Q: What does rev-vdW-DF2 give for Ir(CH₂CHCH₂)(CO)₃(ads) on CO-precovered Ir(111) with a CO areal density of 5.6 × 10^14 cm⁻² (A = 1.61 nm²) (remark: a bond is so stretched that an adsorbate may be little more than its pieces; a ligand is bound by another atom than usual; an adsorbed state may be short-lived)?
A: The shortest bond from adsorbate Ir to surface Ir is 2.70 Å, the shortest bond from adsorbate C to surface Ir is 1.96 Å, the longest Ir-C bond length within the adsorbate is 2.26 Å, the longest C-C bond length within the adsorbate is 1.43 Å and the longest C-O bond length within the adsorbate is 1.24 Å.